Computed values

Task: estimate the LAK on r2SCAN geometries result for an O atom (bonded to 3 In; 3.10 Å from the defect) at an O vacancy (charge +2; the missing O was bonded to 2 In, 1 Ga and 1 Zn; nearest metals In at 2.1 Å, In at 2.3 Å, Ga at 2.4 Å, Zn at 2.9 Å and Ga at 3.3 Å) in amorphous In-Ga-Zn oxide (In:Ga:Zn = 3:1:2) (remark: such values missed their lab check; a learned potential made the glass; includes a lasting rearrangement of the glass; the sign means little, as η is near 1).
Answer: ¹⁷O C_Q -3.69 MHz

Task: estimate the ωB97M-V//ωB97X-D3(BJ) result for the gas-phase dissociation Al(O)Me → AlO + CH3 (remark: not checked against measurements).
Answer: energy required to break the bond at T = 0 K 3.15 eV

Task: estimate the DFT-r2SCAN result for the (Vac_Ga–Si_Ga) defect complex in InGaZnO4 (IGZO) (No. 10) (Ga and Zn ordered in rows, charge -2, C1 symmetry, local vibrational mode: the 4th highest of 4, mainly a stretch of O-Si) (remark: its lab check passed, but had no case like this).
Answer: harmonic vibrational frequency shift on substituting ³⁰Si for the defect's ²⁸Si -8.2 cm^-1 and Δω_harm (¹⁶O → ¹⁸O at an O site 1.68 Å from the defect Si) -25.5 cm^-1

Q: What does optB88-vdW//rev-vdW-DF2 give for the reaction Si3H8* → SiH3SiH2SiH2* + H* on Si-terminated hexagonal MoSi2(10-11) (remark: the same calculation in rev-vdW-DF2 missed its lab check; the saddle has no imaginary mode on a rigid slab; the saddle is mainly another motion than the bond's breaking)?
A: The activation barrier relative to the adsorbed reactant is 0.33 eV and the transition-state energy relative to the gas-phase reactant is -0.29 eV.

Q: What does r2SCAN+rVV10 give for a 2-atom Rh cluster on Mo(110) (lowest flat-lying form)?
A: The shortest Rh-Rh internuclear distance in the cluster is 2.83 Å, the d_min to surface Mo is 2.40 Å, the overall charge state of the cluster from Bader charge analysis is -1.24 e, the sum of the Hirshfeld spin moments of the cluster atoms is 0.0 μB and the cluster–substrate binding energy excluding the relaxation of the detached cluster (positive = bound) is 10.38 eV.

Task: estimate the ωB97M-V//r2SCAN+rVV10 result for 1-hexyne adsorbed on NH2/NH-terminated amorphous Si3N4 (4.3 NH2/nm², 4.3 NH/nm²) (1.16 nm² cell) (remark: not checked against measurements; one patch of a glass that a learned potential made; the slab has a lower form).
Answer: E_ads of the molecule (negative = bound) -0.83 eV

Q: What does RPBE//rev-vdW-DF2 give for the surface reaction CH2N_ads → CH2_ads + N_ads on Al3Sc(111), Al/Sc termination?
A: The activation barrier relative to the adsorbed reactant is 1.25 eV.

Q: What does DFT-PBEsol give for the band of the rock of NH2 bonded to Ga (mixed with the wag of NH2 bonded to Ga; 6 modes per cell) on GaN(10-10) surface with each top-layer Ga capped by one NH2 and each top-layer N by one H (1.0 nm² cell)?
A: The intensity-weighted centroid of the harmonic frequencies is 838 cm^-1.

Task: estimate the ωB97M-V//ωB97X-D3(BJ) result for the gas-phase dissociative electron attachment e⁻ + InH2(NEt2) → InH2⁻ + NEt2 (remark: not checked against measurements).
Answer: 0 K thermochemical limit for the reaction 1.29 eV

Task: estimate the DFT-HSE06 result for Ce on Al's site in α-Al2O3 (R-3c) (remark: not checked against measurements).
Answer: PL FWHM (300 K, electron capture, initial charge +1) 0.80 eV

Q: What does rev-vdW-DF2 give for the reaction Ti(NH)Br4* → Ti(NH)Br3* + Br* on N/Ti-terminated TiN(100) (remark: this method puts whole depositions too far uphill)?
A: The ΔE_rxn (species adsorbed separately) is -0.89 eV.

Task: estimate the r2SCAN ΔSCF on r2SCAN+rVV10 geometries result for an O atom (in OH; bonded to H, and to 2 Al and Ni of the surface; one of 2 alike) of reacted H2O2 (split into 2 × OH (on Al and Ni)) on bare NiAl(110) (coverage 1.08 per nm²) (remark: its lab check passed, but had no case like this; other products may be lower).
Answer: O 1s BE (vs. EF, one-point calibration to experiment) 532.67 eV

Task: estimate the HSE06 on r2SCAN geometries result for an In atom (neighbours O at 2.09, 2.24, 2.26, 2.31 and 2.36 Å; nearest metal In at 3.26 Å; 2.0 Å from the defect) with the most spin in its sphere at an O vacancy (charge +1; the missing O was bonded to 2 In and 2 Zn; nearest metals In at 2.0 Å, Zn at 2.0 Å, In at 2.5 Å, Zn at 2.7 Å and Zn at 3.1 Å) in amorphous mixed oxide of indium, gallium and zinc in the atomic proportions 5:1:6 (remark: not checked against measurements; a learned potential made the glass; it may ionize in a larger cell; this method's Ga and In couplings were 30 to 70% too small in two measured radicals; the isotropic part lacks core polarization; this form is never the stable one in HSE06).
Answer: isotropic part of the ¹¹⁵In hyperfine tensor 3305 MHz, A_min(¹¹⁵In) (hyperfine principal value of smallest magnitude) 3253 MHz, ¹¹⁵In hyperfine interaction along the principal axis of second-strongest coupling 3253 MHz and principal ¹¹⁵In hyperfine coupling constant of greatest magnitude 3408 MHz

Task: estimate the harmonic transition-state theory on r2SCAN+rVV10//rev-vdW-DF2 result for CHC(ads) → CH(ads) + C(ads) on Si-terminated TaSi2(10-12) (remark: the same calculation in rev-vdW-DF2 missed its lab check on barriers).
Answer: log10 k_fwd (s⁻¹) at 200 °C 0.9, log10 k_fwd (s⁻¹) at 300 °C 3.1 and log10 k_fwd (s⁻¹) at 400 °C 4.6

Task: estimate the rev-vdW-DF2//r2SCAN+rVV10 result for AlCl3 on the hydroxylated (0001) surface of hexagonal La2O3 carrying 10.0 OH groups per nm² (coverage 0.83 per nm², intact) (remark: not checked against measurements; partly dissociated, with a bond stretched by over 18%; one of several forms of this termination; counts from the monomer, though the vapour can be largely dimers; the surface is metastable, as it has a lower form; a bond of the surface opens).
Answer: adsorption energy E_ads (negative = exothermic) -3.60 eV

Q: What does transition-state theory on optB88-vdW//r2SCAN+rVV10 (no better than guessing on published processes) give for the initial uptake of bis(ethylcyclopentadienyl)ruthenium with no inhibitor on amorphous MoO3 with 4.1 OH per nm² (a model of molybdenum's native oxide) versus methylated amorphous SiO2 (a model of SiOCH), with 2.8 Si-CH3 and 1.4 OH per nm² (precursor at 10 Pa) (remark: r2SCAN+rVV10 missed its lab check on sticking probabilities; first steps on ideal surfaces, not a film's selectivity; one patch of a glass that a learned potential made; the limits are for a further step that takes 1 s or no time; the slab may have a lower form; this approach missed its lab check on selectivity; uptake on SiOCH may be too high)?
A: The lower limit of log10 of the uptake rate on oxidised Mo over that on SiOCH at 150 °C is 14.4, the lower limit of log10 of the uptake rate on oxidised Mo over that on SiOCH at 250 °C is 11.8, the upper limit of lg(R_Mo,ox/R_SiOCH) at T = 150 °C is 18.1 and the upper limit of lg(R_Mo,ox/R_SiOCH) at T = 250 °C is 14.7.

Q: What does PBE0-D3(BJ) on r2SCAN+rVV10 geometries give for the reaction Hf-O + NH3 → Hf-NH2 + H-O of one molecule with one Hf-O bond in HfO2 glass (at one 2.25 Å bond picked as typical, with the attacked Hf bonded to 6 O, and the leaving O to 3 Hf at angles of 106° and 140° to the bond) (remark: not checked against measurements; a learned potential made the glass; other bonds change too; the search is unsure in glasses with a metal)?
A: The initial-state energy (molecule next to the bond) referenced to the free gas and the bare glass is 0.54 eV.

Q: What does rev-vdW-DF2 give for the band of the Si-H stretch of SiH bonded to three Si (2 modes per cell) at the reacting site after the step O-H* + MoO2Cl2 → O-MoO2Cl* + HCl on Si(100)-(2×1), with one OH and one H on each dimer, and every OH on the same side of the row (1.2 nm² cell) (remark: the product may have lower forms)?
A: The average interatomic distance in the bonds that stretch is 1.502 Å.

Task: estimate the r2SCAN+rVV10//rev-vdW-DF2 result for solid Ru(C5H4Me)(CO)2I (molecular crystal, space group P-1, 2 formula units per primitive cell) (remark: the same calculation in rev-vdW-DF2 missed its lab check on differences between like compounds; melting and decomposition are ignored).
Answer: decadic logarithm of the saturation pressure p_sat in Pa at 25 °C -2.6, decadic logarithm of the saturation pressure p_sat in Pa at 50 °C -1.2, decadic logarithm of the saturation pressure p_sat in Pa at 100 °C 1.1, decadic logarithm of the saturation pressure p_sat in Pa at 150 °C 2.8 and temperature at which the vapour pressure of the solid reaches 1 Torr 402 K

Q: What does harmonic transition-state theory on r2SCAN+rVV10//rev-vdW-DF2 give for splitting of NCCHO* into co-products HCO* and CN* on the (111) face of copper (remark: the same calculation in rev-vdW-DF2 missed its lab check on barriers)?
A: The log10 k_fwd (s⁻¹) at 200 °C is 5.5, the log10 k_fwd (s⁻¹) at 300 °C is 6.8, the log10 k_fwd (s⁻¹) at 400 °C is 7.7, the common logarithm of the rate constant of the back reaction in s⁻¹ per site, at 300 °C and unit coverages is 5.6 and the reactive sticking coefficient at 300 °C (log10) is -0.7.

Q: What does B3LYP-D4/C-PCM give for the intermediate in the aqueous cleavage of the Si-C bond of SiF3-CH2SiH3 (a cluster model of SiC or SiCO) by acid hydrolysis with H3O⁺ (3 further explicit waters, etchant at 1 mol/L, associative path; at this point: adduct)?
A: The Si–C(leaving group) distance is 1.850 Å, the silicon–oxygen distance in the new bond is 1.974 Å and the angle of the new bond relative to the bond to the leaving group is 93 degrees.

Q: What does transition-state theory on rev-vdW-DF2//r2SCAN+rVV10 give for methoxo(methyl)bis(methylcyclopentadienyl)hafnium adsorbed on a full inhibitor layer of butanal (bound by butanal → C4H7O* + ½ H2; 4.0 per nm²) on clean (110) facet of W (1.48 nm² cell, gas at 10 Pa) (remark: not checked against measurements; with estimated vibrations)?
A: The log10 θeq of the intact molecule at 250 °C, neglecting reactions is -9.8.

Q: What does PBEsol (partly with r2SCAN force constants) + T-matrix and Boltzmann transport give for the point defect Mg_Be in bromellite (beryllium oxide) (charge -2, no free-carrier scattering, 1e20 defects/cm³) (remark: the same calculation in r2SCAN missed its lab check on dopants that give free carriers; the defect's scattering is probably a little low)?
A: The mean phonon scattering rate at 3 THz due solely to defect-induced IFC changes is 50 ns⁻¹, the mean phonon scattering rate at 4 THz due solely to defect-induced IFC changes is 350 ns⁻¹, the mean phonon scattering rate at 6 THz due solely to defect-induced IFC changes is 120 ns⁻¹, the mean phonon scattering rate at 8 THz due solely to defect-induced IFC changes is 230 ns⁻¹, the mean phonon scattering rate at 12 THz due solely to defect-induced IFC changes is 220 ns⁻¹ and the mean phonon scattering rate at 16 THz due solely to defect-induced IFC changes is 220 ns⁻¹.

Task: estimate the r2SCAN-D4//ωB97X-D3(BJ) result for gaseous GaMe2(OAc) (name: (acetato)dimethylgallium) (remark: not checked against measurements).
Answer: vertical ionisation energy (VIE) 9.57 eV and IE_ad 8.72 eV

Task: estimate the rev-vdW-DF2 result for the reaction cyclo[C(C(C)(CH2))CHCHC(CO)CHCH]* → cyclo[C(C(C)(CH2))CHCHCCHCH]* + CO* on Ru(10-11).
Answer: stretched C–C distance of the dissociating bond in the transition state 1.79 Å, imaginary frequency of the transition state (magnitude, rigid slab) 358 cm^-1, net QTAIM charge on the adsorbate in the transition state -1.33 e and ZPE(TS) − ZPE(reactant state) -0.09 eV

Q: What does DFT-r2SCAN give for an O atom (bonded to 2 In and 1 Ga at 1.82 to 2.17 Å) (the higher in coupling of 2 such) in amorphous In-Ga-Zn oxide (In:Ga:Zn = 2:1:1) (defect-free, quenched sample 5) (remark: such values missed their lab check; a learned potential made the glass)?
A: The ¹⁷O C_Q is 4.93 MHz and the η (EFG) is 0.48.

Task: estimate the ωB97M-V//ωB97X-D3(BJ) result for gaseous MoCp2F2⁻ (quartet, rearranged, anion of: bis(cyclopentadienyl)difluoromolybdenum).
Answer: electronic energy of the doublet relative to the quartet 0.28 eV

Q: What does ωB97M-V/SMD//B3LYP-D4 with no outer waters give for the aqueous [Pd(OH)4]²⁻ ion (square planar, singlet)?
A: The HOMO energy is -8.207 eV, the E_LUMO (possibly a diffuse state) is 0.993 eV, the ΔG_solv (implicit solvent) is -947.9 kJ/mol and the electric dipole moment μ (centre-of-mass origin) is 0.05 D.

Q: What does ωB97M-V//ωB97X-D3(BJ) give for gaseous Ir(SiH3)(CO)2 (name: dicarbonyl(silyl)iridium)?
A: The Ir 5d weight in the hole orbital created by vertical ionization is 77 %, the Ir 6s weight in the hole orbital created by vertical ionization is 14 % and the root-mean-square (RMS) radius of the orbital from which the electron is removed in vertical ionization is 1.3 Å.

Task: estimate the r2SCAN+rVV10 result for HfO2 (Pca2₁) doped with Sn at 6.25% of the cation sublattice (stress-free, one quasi-random Hf30Sn2O64 cell, uniform polarization reversal with the polar and spacer layers swapping roles).
Answer: mean anion travel with respect to the cation sublattice 0.562 Å and path-averaged dynamical charge of the anion -1.94 e

Q: What does scalar-relativistic ωB97M-V give for a free pair of neutral nickel and cadmium atoms (lowest electronic state found, relative to the separate atoms) (remark: not checked against measurements)?
A: The interatomic potential at 2.2 Å is 0.046 eV and the interatomic potential at 2.4 Å is -0.364 eV.

Task: estimate the harmonic transition-state theory on RPBE//rev-vdW-DF2 result for the reaction CH3CN* → CH2CN* + H* on Co(0001).
Answer: log10 k_fwd (s⁻¹) at 200 °C 2.9, log10 k_fwd (s⁻¹) at 300 °C 4.6, log10 k_fwd (s⁻¹) at 400 °C 5.9, common logarithm of the rate constant of the back reaction in s⁻¹ per site, at 300 °C and unit coverages 8.4 and reactive sticking coefficient at 300 °C (log10) -6.4